At the r²SCAN+rVV10 level, YPbCsO3 (P21/m) shows an effective electron mass in the a direction of 0.83 m_e, an electron effective mass along [010] of 0.97 m_e and an effective electron mass along c* of 44 m_e.
According to r2SCAN, Ta2BiO6F (Imma) has an electron mass parallel to the c-axis of 0.56 m_e, an electron effective mass along [010] of 0.76 m_e and an effective electron mass in the a direction of 0.80 m_e.
According to r²SCAN+rVV10, Er2CeRb3S6 (C2/m) has an electron effective mass along [010] of 0.66 m_e, an electron effective mass at 11° from the normal to the bc plane of 0.68 m_e and an electron mass 11° off the c-axis of 0.75 m_e.
According to r2SCAN, wesselsite (strontium copper tetrasilicate) has an electron eff. mass (ab plane) of 33 m_e.
At the r²SCAN+rVV10 level, AlHg2KSe4 (I222) shows an effective electron mass in the a direction of 0.16 m_e, an electron effective mass along [010] of 0.27 m_e and an electron mass parallel to the c-axis of 0.40 m_e.
At the r²SCAN+rVV10 level, Rb2ZnU3S8 (R3m) shows an electron eff. mass (ab plane) of 1.9 m_e.
According to r²SCAN+rVV10, Sr4AsPBr2 (P2/m) has an electron effective mass at 4° from [101] of 0.45 m_e and a conduction-band effective mass normal to that direction of 0.44 m_e.
At the r2SCAN level, CaIrAsO6 (P-31c) shows an electron eff. mass (ab plane) of 6.2 m_e.
According to r²SCAN+U+rVV10, NaLiFeCl5 (C2/c) has an electron mass 3° off the c-axis of 36 m_e.
According to r2SCAN, Ta2SrRaO7 (Immm) has an electron effective mass along [010] of 0.33 m_e and an effective electron mass in the a direction of 0.34 m_e.
According to r²SCAN+rVV10, C21H16FN (P-1) has an electron effective mass at 18° from [101] of 4.7 m_e, an electron effective mass at 24° from the normal to the bc plane of 9.1 m_e and an effective electron mass along a direction 17° from [010] of 16 m_e.
At the r2SCAN level, HfSc2MgN4 (P2/m) shows an electron effective mass along [010] of 0.17 m_e, an effective mass of electrons in the [101] direction of 0.18 m_e and an effective mass of electrons in the [10−1] direction of 2.8 m_e.
According to r²SCAN+rVV10, LiPb2BiO4 (Pmmn) has an electron effective mass along [010] of 0.39 m_e, an electron mass parallel to the c-axis of 0.72 m_e and an effective electron mass in the a direction of 1.3 m_e.
According to r2SCAN, strontium titanium trioxide (P63/mmc) has an electron eff. mass (ab plane) of 0.77 m_e and an electron mass parallel to the c-axis of 0.89 m_e. Measurements on SrTiO3 (phase not stated) find an electron mass of 5 m_e (1.4e+20 carriers per cm³, 0.3 to 4 K, density-of-states, all ellipsoids, n-type, electronic heat capacity) and an electron mass of 4.9 m_e (5.3e+20 carriers per cm³, 4.2 K, density-of-states, all ellipsoids, n-type hydrogen-reduced, magnetic susceptibility).
At the r²SCAN+rVV10 level, C6H4N2S2 (P21/c) shows an electron effective mass along [010] of 1.7 m_e, an electron effective mass at 3° from the normal to the bc plane of 7.0 m_e and an electron mass 3° off the c-axis of 11 m_e.
According to r²SCAN+rVV10, FeAt2 (Ibam) has an electron effective mass along [010] of 3.4 m_e, an effective electron mass in the a direction of 7.6 m_e and an electron mass parallel to the c-axis of 8.8 m_e.